Compound & Space group & Case & Functional & Remark & Result \\
\hline
amorphous InGaZnO4 of low density (5.53 g/cm³) & - & O atom (bonded to 2 In and 1 Ga; 2.44 Å from the defect) at interstitial H (charge -1; as H on metal; nearest metals In at 1.8 Å, In at 2.0 Å, In at 3.3 Å, Zn at 3.4 Å and Ga at 3.4 Å) & LAK on r²SCAN geometries & such values missed their lab check; a learned potential made the glass; usually not the lowest form at this charge & quadrupole coupling C_Q of ¹⁷O 5.33 MHz \\
α-phase Al2O3(0001) surface after hydroxylation, with an areal density of bridging OH of 15.3 nm⁻² & - & reaction O-H* + Al(OiPr)3 → O-Al(OiPr)2* + iPrOH (first ligand exchange), in-plane supercell area 1.37 nm² & r²SCAN+rVV10 & this method missed its lab check on barriers & activation barrier (from the adsorbed state) 0.36 eV; transition-state energy (relative to the separated reactants) -2.66 eV \\
α-quartz silica & #154 & C–H defect pair (C_{O}–H_{i}), charge -1, C1 symmetry, atom: the defect's C, with 1 H and 2 Si as neighbours & r²SCAN & - & single-atom (Einstein) wavenumber (stiffest axis, with all other atoms held) 1089 cm-1; single-atom (Einstein) wavenumber (middle axis, with all other atoms held) 1031 cm-1; single-atom (Einstein) wavenumber (softest axis, with all other atoms held) 374 cm-1 \\
Ti in place of one Cu atom in the top plane of the Cu(111) surface & - & - & r²SCAN+rVV10 on rescaled rev-vdW-DF2 geometries & the same calculation in rev-vdW-DF2 missed its lab check on pure metals & substitution energy (Ti taken from solid Ti, Cu returned to solid Cu) 0.41 eV; segregation energy (from the like site 4.1 Å deep, negative if this site is favored) 0.16 eV \\
Mo(NH2)(CO)3 adsorbed on Mo/N-terminated β-Mo2N(001) & - & - & RPBE//rev-vdW-DF2 & the same calculation in rev-vdW-DF2 missed its lab check & formation energy (against Mo(s), CH4(g), H2O(g), NH3(g) and H2(g)) 4.94 eV \\
P21/c ZrO2 containing clusters of neighboring substitutional Ge atoms at an overall cation fraction of 12.5% & - & σ = 0, Zr28Ge4O64 supercell & GGA-PBEsol & not checked against measurements; the monoclinic phase is strongly distorted & energy relative to the polar Pca21 phase -22.3 meV per formula unit \\
titanium trialuminide (Al3Ti) & #139 & Co on the Ti site, tetragonal D0_22-ordered, space group I4/mmm (No. 139) & GGA-PBEsol & it's magnetic in only some functionals & local magnetic moment of the Co defect atom along the cell's 0.00 μB \\
amorphous TiO2 with 4.1 OH per 100 Å² of surface & - & H2O adsorbed on a full inhibitor layer of bis(dimethylamino)dimethylsilane (bound by SiMe2(NMe2)2 + H* → SiC4H12N* + C2H7N; 2.0 per nm²), at a gas pressure of 10 Pa, in a 1.46 nm² simulation cell & transition-state theory on r²SCAN+rVV10 & this method missed its lab check on layers' densities and losses; one patch of a glass that a learned potential made & log10 of the equilibrium fractional coverage by the intact molecule, ignoring reactions (250 °C) -5.3 \\
gas-phase reaction Al(CH3)2Cl → Al(CH2)Cl + CH4 & - & - & RPBE//PBE0-D3(BJ) & not checked against measurements & reaction enthalpy at 298 K 254.1 kJ/mol \\
monoclinic hafnium oxide & #14 & C at an interstitial site, charge +4, C1 symmetry, local vibrational mode: the 2nd highest of 4 & r²SCAN & the structure may be metastable in r2SCAN & share of the mode's kinetic energy (on the defect's C) 0.78; share of the mode's kinetic energy (on an O 1.39 Å from the defect's C, the higher in share of 2 such) 0.11; share of the mode's kinetic energy (on an O 1.39 Å from the defect's C, the lower in share of 2 such) 0.03; share of the mode's kinetic energy (on an O 1.40 Å from the defect's C) 0.02 \\
cluster of 2 Co atoms on adsorbate-free tetragonal W2N(001) isostructural with β-Mo2N & - & putative ground state, reactive adsorption included & r²SCAN+rVV10 & this method missed its lab check; it reacts with the surface, and a lower structure may well be missing; the slab's magnetism may be an artefact; the surface is metastable, as it has a lower form; the reference is hcp Co, though this method puts fcc lower & energy per atom relative to the bulk metal -0.07 eV \\
polar orthorhombic (Pca21) ZrO2 with uncompensated vacancies on 3.12% of the O sites & - & (111) film at +2% biaxial strain, Zr32O62 cell & r²SCAN+rVV10 & not checked against measurements & lattice constant a 5.314 Å; lattice constant b 5.103 Å; lattice constant c 5.099 Å \\
the reaction Rh(MeCp)(chd)(g) + 1/2 chd(g) → Rh(s) + 5/2 C6H6(g) + 2 H2(g) & - & chd: 1,3-cyclohexadiene & ωB97M(2) with measured sublimation enthalpies & the same calculation in ωB97M-V missed its lab check & reaction enthalpy at 298 K -0.20 eV \\
SiGe (F-43m) with Ga on 1.56% of the Ge sites (3.7×10²⁰ cm⁻³) & - & ordered alloy, periodic array of neutral dopants, at the undoped r2SCAN lattice, no spin-orbit coupling & LAK on r²SCAN geometries & not checked against measurements & Fermi level below the valence band edge 0.184 eV; Fermi level below the conduction band edge 1.256 eV \\
gas-phase ligand exchange WH2Cp2 + Al(CH3)3 → WH2(CH3)Cp + Al(CH3)2Cp & - & - & PBE0-D3(BJ)//ωB97X-D3(BJ) & not checked against measurements; the saddle lies below the separated products; part of the path wasn't followed, so the barrier may be higher & activation enthalpy at 298 K (from separated reactants, singlet path) 132.2 kJ/mol \\
gas-phase ion-pair formation e⁻ + TaCl(OEt) → TaCl⁻ + OEt⁺ (rearranged) + e⁻ & - & - & ωB97M-V//ωB97X-D3(BJ) & not checked against measurements; a ground state's spin is unsure; spin-contaminated & thermochemical threshold energy at 0 K 10.51 eV \\
gaseous WSCl4⁺ & - & doublet, cation of: tetrachlorosulfidotungsten & ωB97X-D3(BJ) & - & largest Cl-W-S angle 120 degrees \\
pseudomorphic iron on rhodium (111) & - & - & RPBE & the same calculation in r2SCAN+rVV10 missed its lab check on wetting & energy per atom to add monolayer 1 from the unstrained bulk metal (negative if it wets) 0.14 eV; change in surface energy from the first monolayer, against the bulk metal 0.35 J/m²; binding energy per atom of the first monolayer against free atoms (positive if bound) 4.13 eV; energy per atom to bury the first monolayer under the substrate's top layer -0.40 eV \\
the reaction HI* + O* → OH* + I* on Al-terminated Al3Ta(110) & - & - & rev-vdW-DF2 & not checked against measurements & reaction energy (each species adsorbed separately) -1.35 eV \\
ReCl + Cl⁻ channel of DEA to gaseous ReCl2 & - & - & r²SCAN-D4//ωB97X-D3(BJ) & not checked against measurements; a ground state's spin is unsure & thermochemical threshold energy at 0 K 1.20 eV \\
SiH2(NMe2)2 adsorbed on TiN(111), with a full layer of NH in the places of the next N & - & intact molecule, surface coverage 1.08 nm^-2 & rev-vdW-DF2 & not checked against measurements; an idealized termination & adsorption energy (negative if bound) -0.47 eV \\
aqueous-phase reaction Si(GeH3)(SiH3)(OH)-SiH3 + OH⁻ (Si–Si cleavage, SiGe cluster model) & - & associative pathway, 3 additional explicit waters, etchant concentration 1 mol/L & ωB97M-V/SMD//B3LYP-D4 & this method missed its lab check & gas-phase electronic part of the Gibbs energy barrier at 25 °C 23.2 kJ/mol; continuum solvation part of the Gibbs energy barrier at 25 °C 21.7 kJ/mol; zero-point part of the Gibbs energy barrier at 25 °C 0.3 kJ/mol; thermal enthalpy part of the Gibbs energy barrier at 25 °C -5.3 kJ/mol; entropic (-TΔS) part of the Gibbs energy barrier at 25 °C 14.1 kJ/mol \\
gaseous SeCl(NH2) & - & name: amidochloroselenium & ωB97M-V//ωB97X-D3(BJ) & - & change in the cation's energy on relaxing from the neutral's geometry -0.37 eV \\
amorphous In-Ga-Zn oxide (In:Ga:Zn = 5:1:6) & - & O atom (bonded to 3 In and 1 Zn at 1.94 to 2.29 Å), defect-free, quenched sample 1 & r²SCAN with semicore states & such values missed their lab check; a learned potential made the glass & quadrupole coupling C_Q of ¹⁷O 2.02 MHz \\
gas-phase dissociative ionization e⁻ + AlH(nPr) → Al(nPr)⁺ + H + 2 e⁻ & - & - & CCSD(T)//ωB97X-D3(BJ) & not checked against measurements & thermochemical threshold energy at 0 K 9.43 eV \\
the reaction Hf(NH2)I* → Hf(HI)(NH)* on Hf/N-terminated HfN(100) & - & - & optB88-vdW//rev-vdW-DF2 & this method puts whole depositions too far uphill; the program warned about an electronic state & reaction energy (each species adsorbed separately) 2.35 eV \\
Si(100)-(2×1) with one OH and one H on each dimer, all OH on the same side of the dimer row & - & etch step (*Si)2(*SiH)Si(OH) + HF(g) → (*Si)(*SiH)SiF(OH) + *SiH (HF breaking the Si-Si back bond), 1.18 nm² slab cell & transition-state theory on r²SCAN+rVV10 & this method missed its lab check on barriers & log10 of the rate of crossing the barrier in s⁻¹ (from the gas at 1 Torr, per free site, 250 °C) -6.7; log10 of the rate of crossing the barrier in s⁻¹ (from the gas at 1 Torr, per free site, 600 °C) -2.7; log10 of the rate constant of crossing the barrier in s⁻¹ (from the adsorbed state, 25 °C) -15.4; log10 of the rate constant of crossing the barrier in s⁻¹ (from the adsorbed state, 250 °C) -3.1; log10 of the rate constant of crossing the barrier in s⁻¹ (from the adsorbed state, 600 °C) 3.4 \\
ZnO & P63mc & interstitial He at the prismatic stacking fault on (11-20), with a shift of 1/2[1-101], charge 0 & r²SCAN & not checked against measurements & segregation energy (on the lowest site in the fault, negative if bound) -0.715 eV \\
gaseous FeBr(CO)3 & - & name: bromotricarbonyliron & r²SCAN-D4//ωB97X-D3(BJ) & not checked against measurements & anion vertical detachment energy 3.32 eV \\
gaseous SnCl3(OtBu) & - & name: (tert-butoxo)trichlorotin & ωB97M-V//ωB97X-D3(BJ) & - & O 2p share of the orbital emptied by vertical ionization 63 %; C 2p share of the orbital emptied by vertical ionization 24 %; Cl 3p share of the orbital emptied by vertical ionization 4 %; H 1s share of the orbital emptied by vertical ionization 4 %; root-mean-square radius of the orbital emptied by vertical ionization 1.6 Å \\
isolated neutral He–As diatomic system & - & lowest-energy state found, zero impact parameter, as a function of c.m. collision energy & scalar-relativistic LDA & not checked against measurements & distance of closest approach (at 1000 eV) 0.2315 Å; distance of closest approach (at 3000 eV) 0.1318 Å \\
the aqueous cleavage of the Si-N bond of Si(NH2)3-NHSiH3 (a cluster model of silicon nitride) by acetic acid & - & 3 further explicit waters, etchant at 1 mol/L, associative path & LC-ωPBE-D3(BJ)/SMD//B3LYP-D4 & this method missed its lab check & Gibbs energy of the reactant complex relative to the separated reactants (25 °C) 3.6 kJ/mol; Gibbs energy of the first transition state relative to the separated reactants (Si-O forms and H transfer, 25 °C) 33.1 kJ/mol; Gibbs energy of the first intermediate relative to the separated reactants (adduct, 25 °C) -10.6 kJ/mol; Gibbs energy of the second transition state relative to the separated reactants (2 H transfers, 25 °C) 9.7 kJ/mol; Gibbs energy of the second intermediate relative to the separated reactants (adduct, 25 °C) -48.3 kJ/mol; Gibbs energy of the third transition state relative to the separated reactants (Si-O forms, 25 °C) 1.5 kJ/mol \\